Computed values

α-cristobalite SiO2(101) surface with a single-silanol density of 4.9 nm⁻², reaction O-Sn(NMe2)3* + O3 → O-Sn(NMe2)2(NMeCH2-OOOH)* (oxidant's insertion; following O-H* + Sn(NMe2)4 → O-Sn(NMe2)3* + HNMe2; the grafted Sn is bonded to one O of the surface), 1.63 nm² supercell | r²SCAN+rVV10 | transition-state interatomic distance of the C–O bond made in the reaction 3.56 Å | transition-state interatomic distance of the H–O bond made in the reaction 1.34 Å | R(C-H) in the transition-state geometry, bond broken 1.28 Å | lower bound on the magnitude of the imaginary frequency at the transition state 633 cm-1